Computed values

ZnPbO3 (space group R-3); DFT-HSE06; ΔE vs. R3c order: 26.15 meV per atom